Calculated properties

At the PBEsol level, Hf₀.₅Zr₀.₅O₂ (polar orthorhombic, No. 29) doped with Ge and Ce on 3.12% and 3.12% of the cation sites respectively (zero stress, single Hf₁₅Zr₁₅GeCeO₆₄ SQS cell, homogeneous polarization switching with polar and spacer layers interchanged) (remark: the same calculation in r2SCAN+rVV10 missed its lab check; another path to the same state is lower; real films switch at far lower fields) shows an intrinsic coercive field for forward switching, from the steepest slope of the energy path of 14.3 MV/cm and an E_c (intrinsic, max. path slope, backward) of 13.9 MV/cm.

According to r2SCAN+rVV10, ZrO₂ (polar orthorhombic, No. 29) doped with Sr and Ta on 3.12% and 6.25% of the cation sites respectively (zero stress, single Zr₂₉Ta₂SrO₆₄ SQS cell, homogeneous polarization switching with polar and spacer layers interchanged) (remark: this method missed its lab check; real films switch at far lower fields) has an intrinsic coercive field for forward switching, from the steepest slope of the energy path of 9.6 MV/cm and an E_c (intrinsic, max. path slope, backward) of 9.6 MV/cm.

At the r²SCAN level, Tb-doped polar orthorhombic Hf₀.₅Zr₀.₅O₂ (Pca2₁) with Tb on 12.5% of cation sites and charge-compensating vacancies on 3.12% of O sites (fully relaxed, one Hf₁₄Zr₁₄Tb₄O₆₂ SQS, uniform shift-across (SA) switching path through Pbcm, O passing through the cation planes) (remark: the same calculation in r2SCAN+rVV10 missed its lab check; real films switch at far lower fields) shows an intrinsic coercive field for forward switching, from the steepest slope of the energy path of 21.9 MV/cm and an E_c (intrinsic, max. path slope, backward) of 29.5 MV/cm.

At the PBEsol level, polar orthorhombic (Pca21) ZrO2 with Zn on 6.25% of the cation sites and W on 6.25% of the cation sites (stress-free, one quasi-random Zr28Zn2W2O64 cell, uniform polarization reversal with oxygen crossing the cation planes, through Pbcm) (remark: the same calculation in r2SCAN+rVV10 missed its lab check; real films switch at far lower fields) shows an intrinsic coercive field for forward switching, from the steepest slope of the energy path of 13.6 MV/cm and an E_c (intrinsic, max. path slope, backward) of 12.6 MV/cm.

According to LDA, wurtzite AlN with Mg on 16.7% of the cation sites and Ti on 16.7% of the cation sites ((0001) film at -3% biaxial strain, one quasi-random Al32Mg8Ti8N48 cell, uniform polarization reversal through the layered hexagonal structure) (remark: the same calculation in r2SCAN+rVV10 missed its lab check; real films switch at far lower fields) has an intrinsic coercive field for forward switching, from the steepest slope of the energy path of 39.3 MV/cm and an E_c (intrinsic, max. path slope, backward) of 37.8 MV/cm.

At the r2SCAN+rVV10 level, polar orthorhombic (Pca21) HfO2 with Mg on 3.12% of the cation sites, compensating vacancies on 1.56% of the O sites and uncompensated vacancies on 1.56% of the O sites (stress-free, one quasi-random Hf31MgO62 cell, uniform polarization reversal with oxygen crossing the cation planes, through Pbcm) (remark: this method missed its lab check; real films switch at far lower fields) shows an intrinsic coercive field for forward switching, from the steepest slope of the energy path of 17.0 MV/cm and an E_c (intrinsic, max. path slope, backward) of 16.8 MV/cm.

According to r²SCAN, polar orthorhombic (Pca21) ZrO2 with Sn on 6.25% of the cation sites ((001) film at -2% biaxial strain, one quasi-random Zr30Sn2O64 cell, uniform polarization reversal through the tetragonal structure) (remark: the same calculation in r2SCAN+rVV10 missed its lab check; real films switch at far lower fields) has an intrinsic coercive field for forward switching, from the steepest slope of the energy path of 10.4 MV/cm and an E_c (intrinsic, max. path slope, backward) of 11.8 MV/cm.

At the r²SCAN level, Pca2_1 Hf₀.₅Zr₀.₅O₂:(La,Gd) with 6.25% La and 6.25% Gd on the cation sublattice and 3.12% charge-compensating V_O on the O sublattice (fully relaxed, one Hf₁₄Zr₁₄La₂Gd₂O₆₂ SQS, uniform shift-across (SA) switching path through Pbcm, O passing through the cation planes) (remark: the same calculation in r2SCAN+rVV10 missed its lab check; real films switch at far lower fields) shows an intrinsic coercive field for forward switching, from the steepest slope of the energy path of 18.7 MV/cm and an E_c (intrinsic, max. path slope, backward) of 32.0 MV/cm.

According to LDA, Mg-doped polar orthorhombic (Pca2_1) ZrO₂ with Mg on 3.12% of cation sites, compensating vacancies on 1.56% and uncompensated vacancies on 3.12% of the O sites (fully relaxed, one Zr₃₁MgO₆₁ SQS, uniform shift-across (SA) switching path through Pbcm, O passing through the cation planes) (remark: the same calculation in r2SCAN+rVV10 missed its lab check; real films switch at far lower fields) has an intrinsic coercive field for forward switching, from the steepest slope of the energy path of 12.6 MV/cm and an E_c (intrinsic, max. path slope, backward) of 11.8 MV/cm.

According to LDA, Hf₀.₅Zr₀.₅O₂ (polar orthorhombic, No. 29) doped with Mg and Nb on 6.25% and 12.5% of the cation sites respectively (fully relaxed, one Hf₁₃Zr₁₃Nb₄Mg₂O₆₄ SQS, uniform shift-across (SA) switching path through Pbcm, O passing through the cation planes) (remark: the same calculation in r2SCAN+rVV10 missed its lab check; real films switch at far lower fields) has an intrinsic coercive field for forward switching, from the steepest slope of the energy path of 15.7 MV/cm and an E_c (intrinsic, max. path slope, backward) of 16.8 MV/cm.

According to r2SCAN+rVV10, ZrO₂ (polar orthorhombic, No. 29) doped with Y and Mo on 6.25% and 3.12% of the cation sites respectively (zero stress, single Zr₂₉Y₂MoO₆₄ SQS cell, homogeneous polarization switching with polar and spacer layers interchanged) (remark: this method missed its lab check; real films switch at far lower fields) has an intrinsic coercive field for forward switching, from the steepest slope of the energy path of 7.4 MV/cm and an E_c (intrinsic, max. path slope, backward) of 7.8 MV/cm.

At the r2SCAN+rVV10 level, Sr-doped polar orthorhombic Hf₀.₅Zr₀.₅O₂ (Pca2₁) with Sr on 6.25% of cation sites and charge-compensating vacancies on 3.12% of O sites ((001) film, 0% biaxial strain, Hf₁₅Zr₁₅Sr₂O₆₂ SQS cell, homogeneous polarization switching with polar and spacer layers interchanged) (remark: this method missed its lab check; real films switch at far lower fields) shows an intrinsic coercive field for forward switching, from the steepest slope of the energy path of 6.5 MV/cm and an E_c (intrinsic, max. path slope, backward) of 3.4 MV/cm.

At the r²SCAN level, Sr-doped polar orthorhombic Hf₀.₅Zr₀.₅O₂ (Pca2₁) with Sr on 3.12% of cation sites and charge-compensating vacancies on 1.56% of O sites ((001) epitaxial film, biaxial strain of 0%, alloy modelled by one Zr₁₆Hf₁₅SrO₆₃ SQS, spatially uniform switching by oxygen transit through the metal planes, via Pbcm) (remark: the same calculation in r2SCAN+rVV10 missed its lab check; real films switch at far lower fields) shows an intrinsic coercive field for forward switching, from the steepest slope of the energy path of 17.5 MV/cm and an E_c (intrinsic, max. path slope, backward) of 17.9 MV/cm.

At the LDA level, Ba-doped polar orthorhombic Hf₀.₅Zr₀.₅O₂ (Pca2₁) with Ba on 3.12% of cation sites and charge-compensating vacancies on 1.56% of O sites ((001) epitaxial film, biaxial strain of +3%, alloy modelled by one Zr₁₆Hf₁₅BaO₆₃ SQS, spatially uniform switching by oxygen transit through the metal planes, via Pbcm) (remark: the same calculation in r2SCAN+rVV10 missed its lab check; real films switch at far lower fields) shows an intrinsic coercive field for forward switching, from the steepest slope of the energy path of 15.0 MV/cm and an E_c (intrinsic, max. path slope, backward) of 14.9 MV/cm.

According to r²SCAN, polar orthorhombic (Pca21) Hf0.5Zr0.5O2 with Si on 3.12% of the cation sites and uncompensated vacancies on 3.12% of the O sites (stress-free, one quasi-random Zr16Hf15SiO62 cell, uniform polarization reversal with the polar and spacer layers swapping roles) (remark: the same calculation in r2SCAN+rVV10 missed its lab check; real films switch at far lower fields) has an intrinsic coercive field for forward switching, from the steepest slope of the energy path of 23.1 MV/cm and an E_c (intrinsic, max. path slope, backward) of 13.5 MV/cm.

According to r²SCAN, polar orthorhombic (Pca21) HfO2 with Gd on 12.5% of the cation sites and compensating vacancies on 3.12% of the O sites ((111) film at 0% biaxial strain, one quasi-random Hf28Gd4O62 cell, uniform polarization reversal with the polar and spacer layers swapping roles) (remark: the same calculation in r2SCAN+rVV10 missed its lab check; real films switch at far lower fields) has an intrinsic coercive field for forward switching, from the steepest slope of the energy path of 9.9 MV/cm and an E_c (intrinsic, max. path slope, backward) of 2.5 MV/cm.

At the r²SCAN level, wz-AlN:Zn,Ti with 16.7% Zn and 16.7% Ti as percentages of all cation sites ((0001) epitaxial film, biaxial strain of -2%, alloy modelled by one Al₃₂Zn₈Ti₈N₄₈ SQS, spatially uniform P reversal passing through hexagonal BN-like layers) (remark: the same calculation in r2SCAN+rVV10 missed its lab check; real films switch at far lower fields) shows an intrinsic coercive field for forward switching, from the steepest slope of the energy path of 38.7 MV/cm and an E_c (intrinsic, max. path slope, backward) of 37.3 MV/cm.

At the PBEsol level, Sr-doped polar orthorhombic HfO₂ (Pca2₁) with Sr on 6.25% of cation sites and charge-compensating vacancies on 3.12% of O sites ((111) film, 0% biaxial strain, Hf₃₀Sr₂O₆₂ SQS cell, homogeneous polarization switching with polar and spacer layers interchanged) (remark: the same calculation in r2SCAN+rVV10 missed its lab check; real films switch at far lower fields) shows an intrinsic coercive field for forward switching, from the steepest slope of the energy path of 7.3 MV/cm and an E_c (intrinsic, max. path slope, backward) of 3.5 MV/cm.

According to r²SCAN, Be-doped polar orthorhombic Hf₀.₅Zr₀.₅O₂ (Pca2₁) with Be on 3.12% of cation sites and charge-compensating vacancies on 1.56% of O sites (film orientation (001), biaxial strain 0%, one Zr₁₆Hf₁₅BeO₆₃ SQS, switching path: uniform, via tetragonal) (remark: the same calculation in r2SCAN+rVV10 missed its lab check; the tetragonal structure is distorted; real films switch at far lower fields) has an intrinsic coercive field for forward switching, from the steepest slope of the energy path of 12.2 MV/cm and an E_c (intrinsic, max. path slope, backward) of 9.3 MV/cm.

According to PBEsol, wz-GaN:Ca,Si with 8.33% Ca and 8.33% Si as percentages of all cation sites ((0001) epitaxial film, biaxial strain of +2%, alloy modelled by one Ga₄₀Ca₄Si₄N₄₈ SQS, spatially uniform P reversal passing through hexagonal BN-like layers) (remark: the same calculation in r2SCAN+rVV10 missed its lab check; real films switch at far lower fields) has an intrinsic coercive field for forward switching, from the steepest slope of the energy path of 33.7 MV/cm and an E_c (intrinsic, max. path slope, backward) of 32.4 MV/cm.

According to r²SCAN, polar orthorhombic (Pca21) ZrO2 with Al on 6.25% of the cation sites and H on 3.12% of the anion sites (stress-free, one quasi-random Zr30Al2O62H2 cell, uniform polarization reversal with the polar and spacer layers swapping roles) (remark: the same calculation in r2SCAN+rVV10 missed its lab check; real films switch at far lower fields) has an intrinsic coercive field for forward switching, from the steepest slope of the energy path of 7.9 MV/cm and an E_c (intrinsic, max. path slope, backward) of 3.1 MV/cm.

At the PBEsol level, Lu-doped polar orthorhombic HfO₂ (Pca2₁) with Lu on 6.25% of cation sites and charge-compensating vacancies on 1.56% of O sites ((111) film, -2% biaxial strain, Hf₃₀Lu₂O₆₃ SQS cell, homogeneous polarization switching with polar and spacer layers interchanged) (remark: the same calculation in r2SCAN+rVV10 missed its lab check; real films switch at far lower fields) shows an intrinsic coercive field for forward switching, from the steepest slope of the energy path of 12.4 MV/cm and an E_c (intrinsic, max. path slope, backward) of 10.6 MV/cm.

According to r2SCAN+rVV10, ZrO₂ (polar orthorhombic, No. 29) doped with Mg and W on 3.12% and 3.12% of the cation sites respectively (zero stress, single Zr₃₀MgWO₆₄ SQS cell, homogeneous polarization switching with polar and spacer layers interchanged) (remark: this method missed its lab check; another path to the same state is lower; real films switch at far lower fields) has an intrinsic coercive field for forward switching, from the steepest slope of the energy path of 12.3 MV/cm and an E_c (intrinsic, max. path slope, backward) of 12.4 MV/cm.

According to PBEsol, polar orthorhombic (Pca21) ZrO₂ with S on 6.25% of the anion sites (stress-free Zr₃₂O₆₀S₄ supercell, uniform polarization switching through the Pbcm phase, oxygen passing through the cation planes) (remark: the same calculation in r2SCAN+rVV10 missed its lab check; real films switch at far lower fields) has an intrinsic coercive field for forward switching, from the steepest slope of the energy path of 9.4 MV/cm and an E_c (intrinsic, max. path slope, backward) of 9.4 MV/cm.